DFT results

GGA-PBEsol predicts that CdPb4S5 (Immm, #71) has a ΔEf of -0.55 eV atom⁻¹.

GGA-PBEsol gives SnTi5 (Cmmm, #65) a ΔEf of -0.22 eV atom⁻¹.

MACE-MPA-0 (machine-learned potential) predicts that CoPtCuAl5 (P4mm) has a ΔEf of -0.44 eV atom⁻¹.

PET-OMat-S (machine-learned potential) gives InPdSr (Pnma, #62) a ΔEf of -0.66 eV atom⁻¹.

PET-OMat-S (machine-learned potential) predicts that Mo6W3NbTa2 (Immm, #71) has a ΔEf of -0.12 eV atom⁻¹.

PET-OMAD-S (machine-learned potential) predicts that SnPdScLi (F-43m, #216) has a ΔEf of -0.82 eV atom⁻¹.

SevenNet-0 (machine-learned potential) gives Na4RbCsAsP (C2, #5) (remark: doubtful: it relaxed to a cell whose proportions differ from the given one's by over 8%) a ΔEf of -0.32 eV atom⁻¹.

r²SCAN predicts that HfTaVC2 (R3m) has a ΔEf of -0.69 eV atom⁻¹.

GGA-PBEsol predicts that Ag2V3 (I4/mmm, #139) has a ΔEf of 0.13 eV atom⁻¹.

GGA-PBEsol gives NiTe (I4/m, #87) a ΔEf of -0.20 eV atom⁻¹. Measurements on NiTe (NiAs type, P63/mmc) find a formation enthalpy of -8.52 kcal/mol, or -0.185 eV/atom (298 K).

TM predicts that vacancy-ordered double perovskite HfRb2Cl6 (Fm-3m, #225) (remark: doubtful: it includes the strain energy of another functional's geometry) has a ΔEf of -2.13 eV atom⁻¹.

SevenNet-l3i5 (machine-learned potential) gives NbBiO4 (P-1, #2) a ΔEf of -2.05 eV atom⁻¹.

GGA-PBEsol predicts that Sc4Mo4B5C (P1) has a ΔEf of -0.26 eV atom⁻¹.

r²SCAN predicts that PdMg3 (P6_3/mmc, #194) has a ΔEf of -0.39 eV atom⁻¹.

r²SCAN predicts that Sn2CuNi (P-3m1, #164) has a ΔEf of -0.11 eV atom⁻¹.

r²SCAN gives PbSrCu2Lu2Se6 (Amm2, #38) a ΔEf of -1.45 eV atom⁻¹.

GGA-PBEsol predicts that Nb2Cr3Mo (R-3m) has a ΔEf of 0.03 eV atom⁻¹.

PET-OMat-S (machine-learned potential) gives Pd2Co (C2/m, #12) a ΔEf of 0.01 eV atom⁻¹.

AM05 predicts that SnCd3Se4 (I-42m, #121) (remark: doubtful: it includes the strain energy of another functional's geometry) has a ΔEf of -0.47 eV atom⁻¹.

r²SCAN predicts that RhIrLaO6 (P312, #149) (remark: not the ground state; doubtful) has a ΔEf of -1.71 eV atom⁻¹.

vdW-DF3-opt1 predicts that MgAuP (P3m1) (remark: doubtful: it includes the strain energy of another functional's geometry) has a ΔEf of -0.37 eV atom⁻¹.

r2SCAN+D3(BJ)-ATM gives Ba3Zn2P4 (C2/m) a ΔEf of -1.03 eV atom⁻¹.

SevenNet-l3i5 (machine-learned potential) predicts that Sr3Pd4Bi2Sb2 (P-3m1) has a ΔEf of -0.71 eV atom⁻¹.

GGA-PBEsol predicts that Al5Cu5Co2 (P3m1, #156) has a ΔEf of -0.08 eV atom⁻¹.

r2SCAN+SOC gives Cu2YAs2 (P-3m1, #164) (remark: doubtful: it includes the strain energy of another functional's geometry) a ΔEf of -0.73 eV atom⁻¹.

r²SCAN gives Bi3Sc8SbS4 (Fmm2, #42) a ΔEf of -1.44 eV atom⁻¹.

optB88-vdW predicts that Zn2Ag2Au3 (C2/m, #12) (remark: doubtful: it includes the strain energy of another functional's geometry) has a ΔEf of -0.11 eV atom⁻¹.

PET-OMAD-S (machine-learned potential) predicts that VNbTaGe2 (Pmc2_1, #26) has a ΔEf of -0.39 eV atom⁻¹.

GGA-PBEsol gives Sr2Mg2ZnCu3Si4 (Cm) a ΔEf of -0.31 eV atom⁻¹.

PET-OMAD-S (machine-learned potential) predicts that Zn2IrMg2 (C2/c, #15) has a ΔEf of -0.26 eV atom⁻¹.

r2SCAN+rVV10 gives In8Ag (I4/mmm, #139) (remark: doubtful: it includes the strain energy of another functional's geometry) a ΔEf of 0.02 eV atom⁻¹.

GGA-PBEsol predicts that ZnMg3Ba4Ge4 (Imm2, #44) has a ΔEf of -0.47 eV atom⁻¹.